Simulation summary

compound & case & theory & remark & onset of the O K-edge absorption (where the cross-section reaches 0.25 Mb) [eV] & centroid of the O K-edge absorption (over 528 to 548 eV) [eV] & peak energy of the O K-edge absorption (1st of 4 peaks) [eV] & peak energy of the O K-edge absorption (2nd of 4 peaks) [eV] & peak energy of the O K-edge absorption (3rd of 4 peaks) [eV] & peak energy of the O K-edge absorption (4th of 4 peaks) [eV] \\
\hline
a-InGaZnO$_{4}$ at a low density of 5.24 g/cm³ & O atom (of a hydroxyl; neighbours Zn at 2.12 Å (which has 4 O), In at 2.25 Å (5 O), In at 2.40 Å (6 O); H at 0.970 Å; 0.97 Å from the defect) at interstitial H (charge +1; as a hydroxyl; nearest metals In at 2.8 Å, Zn at 2.9 Å, In at 3.0 Å, Zn at 3.0 Å and In at 3.1 Å), 1 eV broadening, energy scale calibrated to ZnO's measured peak & r²SCAN with half a core hole & such values missed their lab check; a learned potential made the glass; includes a lasting rearrangement of the glass & 533.03 & 539.71 & 536.1 & 538.7 & 543.5 & 546.1 \\